[DFT-HSE06] ordered PbS0.625Se0.375 (space group Pmm2), neutral H_{i} center, 32-atom supercell, elemental reference states (remark: doubtful: it includes the strain energy of another functional's geometry): defect formation energy = 1.31 eV
[SevenNet-0 (machine-learned potential)] Na2UTe2O10 (space group C2/m), neutral V_{O} center (site 4 of 5), 30-atom supercell, elemental reference states: defect formation energy = 1.45 eV
[DFT-HSE06] ordered Sn1.5Si1.5N4 (space group C2), neutral V_{Sn} center (site 2 of 2), 28-atom supercell, elemental reference states: defect formation energy = 7.81 eV
[mBEEF] Pd2Ge (space group I4/mmm), neutral V_{Ge} center, 24-atom supercell, Pd-rich conditions (remark: doubtful: it includes the strain energy of another functional's geometry): defect formation energy = 0.69 eV
[PET-OMat-S (machine-learned potential)] Cs2LiMnH6 (space group P-3), neutral H_{i} center, 30-atom supercell, elemental reference states: defect formation energy = -0.10 eV
[DFT-HSE06] Sc2InGaN4 (space group R3m), neutral N vacancy (next to 6 Sc), 32-atom cell, from the pure elements (remark: doubtful: it includes the strain energy of another functional's geometry): defect formation energy = 4.63 eV
[OFR2] Zr4Sb2AsP (space group P-3m1), neutral V_{Sb} center, 32-atom supercell, elemental reference states (remark: doubtful: it includes the strain energy of another functional's geometry): defect formation energy = 3.59 eV
[PET-OMAD-S (machine-learned potential)] Sb3AsTe3 (space group C2/m), neutral V_{Sb} center (site 2 of 3), 42-atom supercell, elemental reference states (remark: doubtful: it includes the strain energy of another functional's geometry): defect formation energy = 0.94 eV